DFT results

MoI4F2 (I4/mmm) by rev-vdW-DF2 → magnetization M 0.00 μB/atom
LiSrPd (P4/nmm) by r2SCAN meta-GGA → magnetization M 0.00 μB/atom
Tl2ZrSnS4 (C2/c) by r2SCAN meta-GGA → magnetization M 0.00 μB/atom
Ca2Cu (Pnma) by r2SCAN+rVV10 → magnetization M 0.00 μB/atom
Ru2Be3 (P4/mbm) by r2SCAN meta-GGA → magnetization M 0.00 μB/atom
Nb2MoGe (P4_2/mmc) by r2SCAN meta-GGA → magnetization M 0.00 μB/atom
BaSn2S5 (Fd-3m) by r2SCAN+rVV10 → magnetization M 0.00 μB/atom
LiYCl4 (P2/c) by r2SCAN+rVV10 → magnetization M 0.00 μB/atom
K2PdC6Sb2 (P-3m1) by r2SCAN+rVV10 → magnetization M 0.00 μB/atom
CrAsO4 (Cmmm) by r2SCAN meta-GGA → magnetization M 0.00 μB/atom
NaScO2 (Cmme) by r2SCAN+rVV10 → magnetization M 0.00 μB/atom
LiTiO(BO3) (Pnma) by r2SCAN meta-GGA → magnetization M 0.00 μB/atom
Sc2IrH2 (I4/mmm) by r2SCAN meta-GGA → magnetization M 0.00 μB/atom
Lu7Pd2Te2 (Imm2) by r2SCAN meta-GGA → magnetization M 0.00 μB/atom
BaAuSb (P63/mmc) by r2SCAN meta-GGA → magnetization M 0.00 μB/atom
Ni2AlSi (P4/mmm) by r2SCAN meta-GGA → magnetization M 0.00 μB/atom
Ti3Se4 (C2/m) by r2SCAN meta-GGA (remark: the magnetic order is undecided) → magnetization M 0.00 μB/atom
InTi4N3 (R-3m) by r2SCAN meta-GGA → magnetization M 0.00 μB/atom
CaLu2BiPo2 (P-3m1) by r2SCAN+rVV10 → magnetization M 0.00 μB/atom
Gd2SnO2Br4 (P-3m1) by r2SCAN+rVV10 → magnetization M 0.00 μB/atom
Tl2O3 (Pbcn) by r2SCAN meta-GGA → magnetization M 0.00 μB/atom
ZrTi2S6 (R-3) by r2SCAN+rVV10 → magnetization M 0.00 μB/atom
ScTi3C4 (R-3m) by r2SCAN meta-GGA → magnetization M 0.00 μB/atom
K2GeP2 (Ibam) by r2SCAN+rVV10 → magnetization M 0.00 μB/atom
CaNiSi3 (P4mm) by r2SCAN meta-GGA → magnetization M 0.00 μB/atom
LaBiOS2 (P4/nmm) by r2SCAN+rVV10 → magnetization M 0.00 μB/atom
AgSbSe2 (Fd-3m) by r2SCAN+rVV10 → magnetization M 0.00 μB/atom
YCuAl2 (Cmcm) by r2SCAN meta-GGA → magnetization M 0.00 μB/atom
MgFe2B2 (I4/mmm) by DFT (PBEsol) → magnetization M 0.00 μB/atom
ReIn3P2 (P-6m2) by r2SCAN+rVV10 → magnetization M 0.00 μB/atom
LiRu2Rh2 (R3m) by r2SCAN meta-GGA → magnetization M 0.00 μB/atom
Li2CaBeN2 (P-42_1m) by r2SCAN meta-GGA → magnetization M 0.00 μB/atom